DFT results

| crystal | symmetry | functional | spin magnetic moment of Fe [Bohr magnetons] | experiment |
|---|---|---|---|---|
| Ca3Fe2Si3O12 garnet | - | PBE+U | 3.98 | - |
| α-ferric oxide | R-3c | B3LYP | 3.85 | ordered moment = 5 μB (α, corundum, for Fe) |
| γ′-tetrairon nitride | - | DFT (LDA) | 2.80 | ordered moment = 2.01 μB (γ', for Fe, Fe(II) face-centre site, neutron or hyperfine field) |
| lawrencite (ferrous chloride) | R-3m | RPBE | 3.53 | ordered moment = 4.5 μB (rhombohedral, for Fe, neutron diffraction) |